Formula; Space group; System; Functional; Remark; Result
monoclinic La6IrRhO14; C2/m; -; LDA; doubtful: it includes the strain energy of another functional's geometry; formation energy -2.99 eV per atom
trigonal Zr4V2C3N3; P3m1; neutral N vacancy (Vac_{N}) (next to 6 V), 36-atom cell, chemical potentials of the pure elements; PET-OMat-S (machine-learned potential); -; formation energy 0.81 eV
tetragonal WPt6In; P4/mmm; neutral Pt vacancy (VPt) (next to 4 In and 8 Pt), 32-atom cell, chemical potentials of the pure elements; AM05; doubtful: it includes the strain energy of another functional's geometry; formation energy 0.99 eV
monoclinic Sc8C5; C2/m; -; r2SCAN; -; density of states within about 0.4 eV of the Fermi level 0.504 states/eV per atom
tetragonal LaCoPdSb2; P4/nmm; -; SCAN+rVV10; -; density of states within about 0.2 eV of the Fermi level 0.419 states/eV per atom
Nb5W2; I4/mmm; (100) surface, 8.0 Å film; r2SCAN; -; surface energy 2.96 J/m²
Al3B5N5P3; Cm; sheet, 2 layers; r2SCAN+D3(BJ)-ATM; doubtful; ionization potential 4.93 eV
tetragonal LaAg2Sn2; I4/mmm; (100) facet, 6.8 Å thick; HSE12; -; calculated band gap 0.00 eV
monoclinic Hf3TiN4; C2/m; -; GAM; -; density of states within about 0.4 eV of the Fermi level 0.374 states/eV per atom
hexagonal Ti4AlSiN2; P-6m2; -; PBEsol; -; bulk modulus 179 GPa
tetragonal NiFe; P4/nmm; (100) facet, 4.9 Å thick; PBEsol; -; surface energy 2.86 J/m²
orthorhombic In2PAs; Pmn21; Ge atom occupying an In lattice site (GeIn) (next to 4 As), 1-in-16 replacement; PBEsol; doubtful; "net spin moment of the cell 0.303 μB; largest spin moment on one atom 0.026 μB"